We ran r2SCAN on the point defect Sc<sub>La</sub> in orthorhombic LaTiO<sub>3</sub> (space group #62) (1/8 substitution) and found that its density of states within about 0.4 eV of the Fermi level is 0.526 states/eV per atom. When Ti substituting for Nb in NbPd3Zn2 (space group P4/mmm) (1 in 4) is calculated with r2SCAN, the density of states within about 0.4 eV of the Fermi level is 0.411 states/eV per atom. We ran HSEsol on the point defect Fe<sub>In</sub> (site 3 of 3) in Pt<sub>3</sub>In<sub>2</sub> (space group #194) (1/16 substitution) and found that its density of states within about 0.4 eV of the Fermi level is 0.176 states/eV per atom, its spin polarisation near the Fermi level is -4.40 %, its net spin moment of the cell is 4.576 μB and its largest spin moment on one atom is 3.911 μB. When the point defect Ge<sub>Si</sub> (4-fold site) in Zr<sub>2</sub>NiSi<sub>2</sub> (space group #12) (1/12 substitution) is calculated with r2SCAN, the density of states within about 0.4 eV of the Fermi level is 0.510 states/eV per atom. When the point defect W<sub>V</sub> (site 1 of 3) in V<sub>5</sub>Mo (space group #164) (1/30 substitution) is calculated with r2SCAN, the density of states within about 0.4 eV of the Fermi level is 1.309 states/eV per atom. We ran PBEsol on the point defect Ta<sub>Zr</sub> (14-fold site) in Zr<sub>6</sub>CoGa<sub>2</sub> (space group #189) (dopant: Ta, 16.7%) and found that its density of states within about 0.4 eV of the Fermi level is 0.996 states/eV per atom. When Fe5GaSn2 (space group Cmmm) is calculated with LDA, the density of states within about 0.4 eV of the Fermi level is 1.122 states/eV per atom, the spin polarisation near the Fermi level is -44.14 % and the largest spin moment on one atom is 2.282 μB. When ZrRuRhGa (space group #216) is calculated with HSE06, the density of states within about 0.4 eV of the Fermi level is 0.078 states/eV per atom. We ran r2SCAN on the point defect V<sub>Ti</sub><sup>0</sup> in TiPd<sub>9</sub>Al<sub>2</sub> (space group #123) (supercell of 48 atoms) and found that its density of states within about 0.4 eV of the Fermi level is 0.588 states/eV per atom. We ran rev-vdW-DF2 on a neutral O vacancy (next to 2 Ti) in CaTi2IrO8 (space group Cmmm) (24-atom cell) and found that its density of states within about 0.4 eV of the Fermi level is 0.416 states/eV per atom. We ran r2SCAN+SOC on W<sub>2</sub>Ag<sub>2</sub>CuAl<sub>3</sub> (space group #99) and found that its density of states within about 0.4 eV of the Fermi level is 0.538 states/eV per atom. When RuNiCu2Al4 (space group Amm2) is calculated with HSE06, the density of states within about 0.4 eV of the Fermi level is 0.228 states/eV per atom. We ran rVV10 on the point defect Pt<sub>Se</sub><sup>0</sup> (site 1 of 4) in VPt<sub>3</sub>Se<sub>8</sub> (space group #10) (supercell of 24 atoms) and found that its density of states within about 0.4 eV of the Fermi level is 0.437 states/eV per atom, its spin polarisation near the Fermi level is 40.29 %, its net spin moment of the cell is 2.801 μB and its largest spin moment on one atom is 1.608 μB. We ran HSE06+D3(BJ) on the point defect P<sub>Se</sub> (site 2 of 6) in HfPt<sub>3</sub>Se<sub>6</sub>Te<sub>2</sub> (space group #156) (1/18 substitution) and found that its density of states within about 0.4 eV of the Fermi level is 0.189 states/eV per atom. When Au<sub>4</sub>GeSb<sub>3</sub> (space group #221) is calculated with HSE06, the density of states within about 0.4 eV of the Fermi level is 0.383 states/eV per atom. We ran MGGAC on CrRh<sub>3</sub> (space group #221) and found that its density of states within about 0.4 eV of the Fermi level is 0.967 states/eV per atom, its spin polarisation near the Fermi level is 22.54 % and its largest spin moment on one atom is 2.909 μB. We ran HLE17 on the point defect V<sub>Ge</sub><sup>0</sup> in Sn<sub>4</sub>GeSi<sub>3</sub> (space group #1) (supercell of 32 atoms) and found that its density of states within about 0.4 eV of the Fermi level is 0.199 states/eV per atom. When CuAl<sub>5</sub> (space group #123) is calculated with r2SCAN, the density of states within about 0.4 eV of the Fermi level is 0.329 states/eV per atom. When the point defect Ga<sub>Al</sub> in ScCu<sub>4</sub>Al (space group #216) (1/4 substitution) is calculated with LDA, the density of states within about 0.4 eV of the Fermi level is 0.278 states/eV per atom. When the point defect Si<sub>Pt</sub> in L10 CoPt (1/16 substitution) is calculated with r2SCAN+rVV10, the density of states within about 0.4 eV of the Fermi level is 0.791 states/eV per atom, the spin polarisation near the Fermi level is -64.53 %, the net spin moment of the cell is 38.01 μB and the largest spin moment on one atom is 2.176 μB. When the point defect Zr<sub>Au</sub> in A15 Ti<sub>3</sub>Au (dopant: Zr, 25%) is calculated with WC, the density of states within about 0.4 eV of the Fermi level is 1.328 states/eV per atom. When the point defect Lu<sub>Sc</sub> (12-fold site) in Sc<sub>3</sub>Rh (space group #62) (1/24 substitution) is calculated with HSE06, the density of states within about 0.4 eV of the Fermi level is 0.609 states/eV per atom. We ran MS2 on the point defect Al<sub>Zn</sub> (next to 3 Au and 9 Zn) in AuZn<sub>5</sub> (space group #189) (dopant: Al, 20%) and found that its density of states within about 0.4 eV of the Fermi level is 0.179 states/eV per atom. We ran PBEsol on Hf<sub>2</sub>S (space group #194) and found that its density of states within about 0.4 eV of the Fermi level is 0.470 states/eV per atom. We ran r2SCAN on a neutral Mn-on-Sc antisite in Sc3Zr3MnAs2 (space group P31m) (27-atom cell) and found that its density of states within about 0.4 eV of the Fermi level is 0.836 states/eV per atom, its spin polarisation near the Fermi level is 10.08 %, its net spin moment of the cell is 7.129 μB and its largest spin moment on one atom is 3.870 μB. When the point defect Cd<sub>Ag</sub> (next to 8 Ag, 2 Al and 2 In) in Ag<sub>6</sub>InAl (space group #123) (1/24 substitution) is calculated with HISS, the density of states within about 0.4 eV of the Fermi level is 0.240 states/eV per atom. We ran v2-sregTM on the point defect Sb<sub>Pd</sub> in TiPdGe (space group #189) (dopant: Sb, 11.1%) and found that its density of states within about 0.4 eV of the Fermi level is 0.684 states/eV per atom. We ran PBEsol on In substituting for Al in YCuAl (space group P31m) (1 in 9) and found that its density of states within about 0.4 eV of the Fermi level is 0.580 states/eV per atom. When a neutral Al vacancy in InAlBSb3 (space group Imm2) (30-atom cell) is calculated with HSE06, the density of states within about 0.4 eV of the Fermi level is 0.206 states/eV per atom. We ran r2SCAN+rVV10 on Mn substituting for Cu in CoCuSn4 (space group P4/mmm) (1 in 4) (remark: doubtful) and found that its density of states within about 0.4 eV of the Fermi level is 0.409 states/eV per atom, its spin polarisation near the Fermi level is -4.34 %, its net spin moment of the cell is 0.998 μB and its largest spin moment on one atom is 3.363 μB. When the point defect V<sub>La</sub><sup>0</sup> (13-fold site) in La<sub>2</sub>RhPtZn<sub>4</sub> (space group #38) (supercell of 32 atoms) is calculated with PBEsol (remark: doubtful: it relaxed to a cell whose proportions differ from the given one's by over 8%), the density of states within about 0.4 eV of the Fermi level is 0.518 states/eV per atom. When MgCo<sub>6</sub>GaC<sub>2</sub> (space group #225) is calculated with HSEsol, the density of states within about 0.4 eV of the Fermi level is 0.264 states/eV per atom, the spin polarisation near the Fermi level is 2.60 % and the largest spin moment on one atom is 1.308 μB.